r²SCAN run on Ti3InGa2 (P4/mmm) finished: interband ε2 averaged over 800–2500 nm = 26
r²SCAN run on orthorhombic ScBaF5 (Immm) finished: E_form = -4.19 eV per atom